Li2PtGa (F-43m) by GGA-PBE → compression modulus 83 GPa
Dy3TiBi5 (P6_3/mcm) by r2SCAN+rVV10 → compression modulus 68 GPa